Simulation summary

PET-MAD-S 1.6+D3(BJ) (machine-learned potential) gives PoBiBr (P3m1) a lowest optical phonon at the zone centre (negative if imaginary) of 63.41 cm⁻¹.
DFT (LDA) gives Sc$_6$Zr$_2$O(100) (C2/m) (film thickness 11.6 Å) a theoretical band gap of 0.00 eV.